Calculated properties

rocksalt CdO
functional: mBEEF
remark: doubtful: the gap is so narrow that the bands may be crossed or inverted
computed electronic band gap: 0.1 eV
measured: optical gap = 2.5 eV (direct)

CsK2Br3 [P-3m1]
functional: r2SCAN
computed electronic band gap: 4.9 eV

GaAlB2N4 [No. 38], (001) biaxial strain, ε = -1.6%
functional: HSE06
computed electronic band gap: 4.3 eV

Hf3Al4B2 [No. 155]
functional: optB88-vdW
computed electronic band gap: 0.0 eV